| Crystal | Space group | Case | Method | Result |
|---|---|---|---|---|
| Ga5In3N8 | Pm, monoclinic | neutral interstitial N (N(i)), 32-atom cell | LDA | theoretical E_LUMO − E_HOMO 0.000 eV |
| Sc4SbAs3O12 | R3m | - | HSE06 | theoretical energy gap 5.4 eV |